Computed values

| formula | functional | remark | standard deviation over sites of the filled Kohn-Sham defect level (charge -1, as a hydroxyl beside two trapped electrons) [eV] |
|---|---|---|---|
| hydrogen interstitial (H_i) in amorphous Sn-Zn oxide with Sn:Zn = 2:1 | HISS | a learned potential made the glass; not checked against measurements; leaves out levels buried in the valence band; some of its traps are shallow in r2SCAN, and may ionise in a larger cell | 0.75 |